| crystal | space group | system | method | effective mass of electrons [m_0] |
|---|---|---|---|---|
| CdBH5 | C2/c | on the lattice of ZnBH5 | r2SCAN meta-GGA | 0.61 |
| BaSrZr<sub>2</sub>O<sub>6</sub> | P4mm, No. 99 | using the BaSrTi<sub>2</sub>O<sub>6</sub> cell parameters | GGA-PBEsol | 0.46 |